Simulation summary

RPBE//r2SCAN+rVV10 predicts that the etch step *GaCl2 + *N + HF(g) + HF(g) → *GaCl2-F + *N-H + HF(g), where F is shared with Ga and Ga (HF splitting its H-F bond over GaCl2 and N, with a second HF as the proton's relay) on GaN(0001) with Cl:Ga(top) = 3:4 (1.05 nm² supercell) (remark: not checked against measurements; the polar slab has an unscreened field) has a co-adsorption energy of both molecules before reaction (negative if bound) of 0.29 eV. HSE06 gives a H interstitial defect next to a Zr-for-Hf substitution in baddeleyite-type HfO2 (charge 0, spin 1/2, about C1 symmetry, nucleus: O with 3 Hf at 2.13 to 2.26 Å and 1 Zr at 2.17 Å, 2.17 Å from the atom with the most spin) (remark: this charge is never the stable one) a principal ¹⁷O hyperfine value (smallest in size) of 5.91 MHz, a principal ¹⁷O hyperfine value (middle in size) of 8.16 MHz, a principal ¹⁷O hyperfine value (largest in size) of -13.6 MHz and a core-polarization part of the isotropic ¹⁷O hyperfine coupling of 3.53 MHz. HSE06 predicts that a Ga vacancy near the interface of Si3N4 on the polar faces of Al0.25Ga0.75N (5.8 Å into the Al0.25Ga0.75N from interface 1, the metal face, (0001), of Al0.25Ga0.75N against Si3N4, at a site bonded to 4 N) (remark: one site in one model) has a net spin moment (charge state -2) of 1 μB, a shortest distance across the vacancy, N-N (charge state -2) of 3.46 Å and a largest Hirshfeld spin of one atom, on N (charge state -2) of 0.74 μB. DD-RSH-CAM gives an Er-for-Mo substitution in 2H-MoTe2 in #194 (remark: this charge state isn't settled) a distance from the Er atom to its nearest neighbour, Te (charge -3) of 2.90 Å and a displacement of the Er atom from the lattice site (charge -3) of 0.00 Å.